Q: What does r2SCAN+rVV10 give for the Cl_Sb defect in zinc-blende GaSb (remark: this charge state isn't settled)?
A: The shortest Cl–Ga bond length, q = +2 is 2.49 angstrom, the distance of the Cl atom from the lattice site, charge +2 is 0.35 angstrom, the shortest Cl–Ga bond length, q = 0 is 2.49 angstrom, the distance of the Cl atom from the lattice site, charge 0 is 1.03 angstrom, the shortest Cl–Ga bond length, q = -2 is 2.44 angstrom and the distance of the Cl atom from the lattice site, charge -2 is 1.55 angstrom.